Calculated properties

We ran HSE06 + one-dimensional multiphonon theory on Re substituting for Ti in rutile titanium(IV) oxide (space group P4_2/mnm) (μ_tot(q = +1) = 2 μB, μ_tot(q = 0) = 3 μB, q = +1 in a metastable atomic configuration) (remark: the carrier changes its orbital on the way; depends on the cell's size; from an extrapolated curve; other routes probably dominate; such values missed their lab check badly, and real capture can be far faster) and found that its electron-capture cross section of the +1 charge state at 300 K, direct multiphonon process is 1.4e-17 cm², its electron-capture cross section of the +1 charge state at 150 K, direct multiphonon process is 1.4e-17 cm², its electron-capture cross section of the +1 charge state at 450 K, direct multiphonon process is 1.5e-17 cm², its Cn (300 K, direct multiphonon capture, defect charge q = +1 before capture) is 1.7e-10 cm³/s and its Eσ for electron capture near 300 K, initial charge state q = +1 is 0.00 eV. We ran HSE06 on r2SCAN geometries on Rh interstitial in hydrogenated amorphous silicon carbonitride (a-SiCN:H, 21 at.% H) (charge +2, Fermi level at the gap centre, ⟨lowest-energy site⟩ averaged over the simulation cells) (remark: not checked against measurements; the glass is a bond-switching model; the guest binds to a flaw of the glass in some cells; the glass settled further in some cells; charge or spin leaves the guest in some cells; an electronic state is unsure) and found that its solution energy referenced to the isolated Rh atom is -2.31 eV.